compound & symmetry & method & result \\
\hline
Li$_{4}$CeO$_{4}$ & Cmcm, no. 63 & r2SCAN + SOC & SOC-induced valence-band spin splitting 0.00 meV; valence-band linear Rashba/Dresselhaus spin-splitting coefficient 0.00 eV Å; spin splitting Δ$_{CB}$ 0.00 meV; k-linear conduction-band spin-splitting coefficient 0.00 eV Å \\
KNaPo & Pnma & r2SCAN + SOC & SOC-induced valence-band spin splitting 0.00 meV; valence-band linear Rashba/Dresselhaus spin-splitting coefficient 0.00 eV Å; spin splitting Δ$_{CB}$ 0.00 meV; k-linear conduction-band spin-splitting coefficient 0.00 eV Å \\
YBiS$_{3}$ & P2$_{1}$/m, no. 11 & r2SCAN + SOC & SOC-induced valence-band spin splitting 0.00 meV; valence-band linear Rashba/Dresselhaus spin-splitting coefficient 0.00 eV Å; spin splitting Δ$_{CB}$ 0.00 meV; k-linear conduction-band spin-splitting coefficient 0.00 eV Å \\
Tl2PbO4 & Fd-3m & r2SCAN + SOC & SOC-induced valence-band spin splitting 0.00 meV; valence-band linear Rashba/Dresselhaus spin-splitting coefficient 0.00 eV Å; spin splitting Δ$_{CB}$ 0.00 meV; k-linear conduction-band spin-splitting coefficient 0.00 eV Å \\
Ag$_{2}$SnTe$_{2}$S & Cmc2$_{1}$, no. 36 & r2SCAN + SOC & SOC-induced valence-band spin splitting 21 meV; spin splitting Δ$_{CB}$ 65 meV; k-linear conduction-band spin-splitting coefficient 2.0 eV Å \\
In$_{2}$P$_{2}$O$_{7}$ & P2$_{1}$/c, no. 14 & r2SCAN + SOC & SOC-induced valence-band spin splitting 0.00 meV; valence-band linear Rashba/Dresselhaus spin-splitting coefficient 0.00 eV Å; spin splitting Δ$_{CB}$ 0.00 meV; k-linear conduction-band spin-splitting coefficient 0.00 eV Å \\
C$_{16}$H$_{12}$Cl$_{2}$O$_{2}$S & P$\bar{1}$, no. 2 & r2SCAN + SOC & SOC-induced valence-band spin splitting 0.00 meV; valence-band linear Rashba/Dresselhaus spin-splitting coefficient 0.00 eV Å; spin splitting Δ$_{CB}$ 0.00 meV; k-linear conduction-band spin-splitting coefficient 0.00 eV Å \\
Fr$_{2}$NbSCl$_{5}$ & I4mm, no. 107 & r2SCAN + SOC & SOC-induced valence-band spin splitting 0.00 meV; spin splitting Δ$_{CB}$ 0.00 meV \\
KNbS$_{4}$ & C2/c, no. 15 & r2SCAN + SOC & SOC-induced valence-band spin splitting 0.00 meV; valence-band linear Rashba/Dresselhaus spin-splitting coefficient 0.00 eV Å; spin splitting Δ$_{CB}$ 0.00 meV; k-linear conduction-band spin-splitting coefficient 0.00 eV Å \\
AgIn$_{5}$Se$_{8}$ & P$\bar{4}$2m, no. 111 & r2SCAN + SOC & SOC-induced valence-band spin splitting 0.00 meV; spin splitting Δ$_{CB}$ 0.00 meV; k-linear conduction-band spin-splitting coefficient 0.06 eV Å \\
Li$_{2}$P$_{3}$ & C2/m, no. 12 & r2SCAN + SOC & SOC-induced valence-band spin splitting 0.00 meV; valence-band linear Rashba/Dresselhaus spin-splitting coefficient 0.00 eV Å; spin splitting Δ$_{CB}$ 0.00 meV; k-linear conduction-band spin-splitting coefficient 0.00 eV Å \\
Rb$_{3}$MoO$_{3}$F$_{3}$ & R3, no. 146 & r2SCAN + SOC & SOC-induced valence-band spin splitting 0.00 meV; spin splitting Δ$_{CB}$ 0.00 meV \\
AcP$_{5}$ & P2$_{1}$/m, no. 11 & r2SCAN + SOC & SOC-induced valence-band spin splitting 0.00 meV; valence-band linear Rashba/Dresselhaus spin-splitting coefficient 0.00 eV Å; spin splitting Δ$_{CB}$ 0.00 meV; k-linear conduction-band spin-splitting coefficient 0.00 eV Å \\
LaInTe2 & R3m & r2SCAN + SOC & SOC-induced valence-band spin splitting 0.00 meV; valence-band linear Rashba/Dresselhaus spin-splitting coefficient 0.16 eV Å; spin splitting Δ$_{CB}$ 0.00 meV; k-linear conduction-band spin-splitting coefficient 0.11 eV Å \\
C$_{4}$H$_{4}$N$_{6}$ & Fdd2, no. 43 & r2SCAN + SOC & SOC-induced valence-band spin splitting 0.00 meV; spin splitting Δ$_{CB}$ 0.00 meV \\
HfTi$_{3}$O$_{8}$ & P$\bar{1}$, no. 2 & r2SCAN + SOC & SOC-induced valence-band spin splitting 0.00 meV; valence-band linear Rashba/Dresselhaus spin-splitting coefficient 0.00 eV Å; spin splitting Δ$_{CB}$ 0.00 meV; k-linear conduction-band spin-splitting coefficient 0.00 eV Å \\
Na$_{4}$Pa$_{3}$NbN$_{8}$ & R$\bar{3}$m, no. 166 & r2SCAN + SOC & SOC-induced valence-band spin splitting 0.00 meV; valence-band linear Rashba/Dresselhaus spin-splitting coefficient 0.00 eV Å; spin splitting Δ$_{CB}$ 0.00 meV; k-linear conduction-band spin-splitting coefficient 0.00 eV Å \\
CsLiZnPo$_{2}$ & I$\bar{4}$m2, no. 119 & r2SCAN + SOC & SOC-induced valence-band spin splitting 3 meV; valence-band linear Rashba/Dresselhaus spin-splitting coefficient 0.34 eV Å; spin splitting Δ$_{CB}$ 5 meV; k-linear conduction-band spin-splitting coefficient 0.47 eV Å \\
C$_{2}$O$_{2}$Cl$_{4}$ & P2$_{1}$/c, no. 14 & r2SCAN + SOC & SOC-induced valence-band spin splitting 0.00 meV; valence-band linear Rashba/Dresselhaus spin-splitting coefficient 0.00 eV Å; spin splitting Δ$_{CB}$ 0.00 meV; k-linear conduction-band spin-splitting coefficient 0.00 eV Å \\
Cs2PtTe2 & Immm & r2SCAN + SOC & SOC-induced valence-band spin splitting 0.00 meV; valence-band linear Rashba/Dresselhaus spin-splitting coefficient 0.00 eV Å; spin splitting Δ$_{CB}$ 0.00 meV; k-linear conduction-band spin-splitting coefficient 0.00 eV Å \\
Rb$_{2}$S$_{2}$O$_{3}$·H$_{2}$O & C2/m, no. 12 & r2SCAN + SOC & SOC-induced valence-band spin splitting 0.00 meV; valence-band linear Rashba/Dresselhaus spin-splitting coefficient 0.00 eV Å; spin splitting Δ$_{CB}$ 0.00 meV; k-linear conduction-band spin-splitting coefficient 0.00 eV Å \\
KRa2BiO5 & Immm & r2SCAN + SOC & SOC-induced valence-band spin splitting 0.00 meV; valence-band linear Rashba/Dresselhaus spin-splitting coefficient 0.00 eV Å; spin splitting Δ$_{CB}$ 0.00 meV; k-linear conduction-band spin-splitting coefficient 0.00 eV Å \\
LaNb$_{7}$O$_{19}$ & P321, no. 150 & r2SCAN + SOC & SOC-induced valence-band spin splitting 0.00 meV; spin splitting Δ$_{CB}$ 3 meV; k-linear conduction-band spin-splitting coefficient 0.09 eV Å \\
54R-ZnS & R3m, no. 160 & r2SCAN + SOC & SOC-induced valence-band spin splitting 0.00 meV; spin splitting Δ$_{CB}$ 0.00 meV \\